Simulation summary

transition-state theory on optB88-vdW//r²SCAN+rVV10 gives HfI4 adsorbed on a full inhibitor layer of bis(dimethylamino)dimethylsilane (bound by SiMe2(NMe2)2 + H* → SiC4H12N* + C2H7N; 2.1 per nm²), less one molecule per cell, on amorphous SiO2 film surface with an areal OH density of 4.1/nm² (1.45 nm² periodic slab, gas held at 10 Pa) (remark: not checked against measurements; one patch of a glass that a learned potential made; the reference layer relaxed to a lower form; the slab has a lower form; with estimated vibrations) a lg θeq for molecular adsorption at 250 °C, with no reactions considered of -6.4.
transition-state theory on r²SCAN+rVV10 predicts that WCl5 adsorbed on bare ruthenium(0001) (1.01 nm² periodic slab, gas held at 10 Pa) has a lg θeq for molecular adsorption at 250 °C, with no reactions considered of 0.0.
transition-state theory on rev-vdW-DF2//r²SCAN+rVV10 predicts that tetraisopropoxohafnium adsorbed on a full inhibitor layer of bis(dimethylamino)dimethylsilane (bound by SiMe2(NMe2)2 → SiC4H12N* + C2H6N*; 1.3 per nm²), less one molecule per cell, on bare tungsten(110) (1.48 nm² periodic slab, gas held at 10 Pa) (remark: not checked against measurements; with estimated vibrations) has a lg θeq for molecular adsorption at 250 °C, with no reactions considered of 0.0.
transition-state theory on optB88-vdW//r²SCAN+rVV10 predicts that methoxo(methyl)bis(methylcyclopentadienyl)hafnium adsorbed on a full inhibitor layer of butylphosphonic acid (bound by BuPO3H2 → PC4H10O3* + ½ H2; 5.4 per nm²), less one molecule per cell, on bare copper(111) (1.48 nm² periodic slab, gas held at 10 Pa) (remark: not checked against measurements; the reference layer relaxed to a lower form; with estimated vibrations) has a lg θeq for molecular adsorption at 250 °C, with no reactions considered of -7.9.
transition-state theory on optB88-vdW//r²SCAN+rVV10 gives MoO2Cl2 adsorbed on a full inhibitor layer of thiophene (bound by thiophene → C4H3S* + ½ H2; 3.9 per nm²), less one molecule per cell, on bare TiN(100) (1.78 nm² cell, gas at 10 Pa) (remark: not checked against measurements; its electronic state is in doubt; with estimated vibrations) a lg θeq for molecular adsorption at 400 °C, with no reactions considered of 0.0.
transition-state theory on HSE06-D3(BJ)//r²SCAN+rVV10 predicts that tricarbonyl(1,3-cyclohexadiene)ruthenium adsorbed on amorphous Ta2O5 film surface with an areal OH density of 4.7/nm² (1.27 nm² periodic slab, gas held at 10 Pa) (remark: not checked against measurements; one patch of a glass that a learned potential made; the slab has a lower form) has a lg θeq for molecular adsorption at 250 °C, with no reactions considered of -2.8.
transition-state theory on optB88-vdW//r²SCAN+rVV10 predicts that bis(tert-butylimido)bis(dimethylamido)molybdenum adsorbed on a full inhibitor layer of butylphosphonic acid (bound by BuPO3H2 + OH* → PC4H10O3* + H2O; 5.4 per nm²) on amorphous Al2O3 film surface with an areal OH density of 7.2/nm² (1.11 nm² periodic slab, gas held at 10 Pa) (remark: not checked against measurements; crowded by its periodic images; one patch of a glass that a learned potential made; the reference layer relaxed to a lower form; the slab has a lower form; with estimated vibrations) has a lg θeq for molecular adsorption at 250 °C, with no reactions considered of -5.7.
transition-state theory on rev-vdW-DF2//r²SCAN+rVV10 predicts that (benzene)(1,3-cyclohexadiene)ruthenium adsorbed on Si(100) (2×1) reconstructed surface with every dimer atom capped by one H (1.18 nm² periodic slab, gas held at 10 Pa) (remark: not checked against measurements) has a lg θeq for molecular adsorption at 250 °C, with no reactions considered of -8.8.
transition-state theory on HSE06-D3(BJ)//r²SCAN+rVV10 gives MoO2Cl2 adsorbed on a full inhibitor layer of butanethiol (bound by BuSH + OH* → C4H9S* + H2O; 3.3 per nm²) on amorphous HfO2 film surface with an areal OH density of 6.7/nm² (1.19 nm² periodic slab, gas held at 10 Pa) (remark: not checked against measurements; one patch of a glass that a learned potential made; with estimated vibrations) a lg θeq for molecular adsorption at 400 °C, with no reactions considered of -3.8.
transition-state theory on rev-vdW-DF2//r²SCAN+rVV10 gives MoO2Cl2 adsorbed on a full inhibitor layer of ethanethiol (bound by EtSH → C2H5S* + ½ H2; 5.9 per nm²), less one molecule per cell, on bare molybdenum(110) (1.54 nm² periodic slab, gas held at 10 Pa) (remark: not checked against measurements; it binds more strongly between the inhibitors; the adsorbed precursor is ionized, so this holds only at about one per cell; with estimated vibrations) a lg θeq for molecular adsorption at 400 °C, with no reactions considered of -6.7.
transition-state theory on HSE06-D3(BJ)//r²SCAN+rVV10 gives MoO2Br2 adsorbed on hydroxylated monoclinic ZrO2(-111), with 4.5 bridging OH per nm² (1.33 nm² cell, gas at 10 Pa) (remark: not checked against measurements; includes a rearrangement of the surface; the adsorbed molecule has a nearly broken bond) a lg θeq for molecular adsorption at 250 °C, with no reactions considered of 0.0.
transition-state theory on rev-vdW-DF2//r²SCAN+rVV10 gives MoCl5 adsorbed on a full inhibitor layer of methanesulfonic acid (bound by MeSO3H + NH2* → CH3SO3* + NH3; 3.4 per nm²) on amorphous Si3N4, surface groups: 4.3 NH2/nm² + 4.3 NH/nm² (1.16 nm² periodic slab, gas held at 10 Pa) (remark: not checked against measurements; one patch of a glass that a learned potential made; the slab has a lower form; with estimated vibrations) a lg θeq for molecular adsorption at 400 °C, with no reactions considered of -10.4.
transition-state theory on ωB97M-V//r²SCAN+rVV10 predicts that PH3 adsorbed on dimerized (100) face of Si0.5Ge0.5 (2×1 reconstruction, every dimer atom singly H-terminated) (1.22 nm² periodic slab, gas held at 10 Pa) (remark: not checked against measurements; one random arrangement of the alloy) has a lg θeq for molecular adsorption at 250 °C, with no reactions considered of -7.8.
transition-state theory on r²SCAN+rVV10 predicts that tetrakis(dimethylamido)hafnium adsorbed on a full inhibitor layer of (dimethylamino)trimethylsilane (bound by SiMe3(NMe2) + H* → SiC3H9* + C2H7N; 2.7 per nm²), less one molecule per cell, on OH-terminated a-MoO3 (4.1 OH/nm²) as a model for molybdenum native oxide (1.46 nm² periodic slab, gas held at 10 Pa) (remark: not checked against measurements; one patch of a glass that a learned potential made; with estimated vibrations) has a lg θeq for molecular adsorption at 250 °C, with no reactions considered of -2.1.
transition-state theory on ωB97M-V//r²SCAN+rVV10 predicts that butanethiol adsorbed on amorphous TiO2 film surface with an areal OH density of 4.1/nm² (1.46 nm² periodic slab, gas held at 10 Pa) (remark: not checked against measurements; one patch of a glass that a learned potential made) has a lg θeq for molecular adsorption at 250 °C, with no reactions considered of -3.6.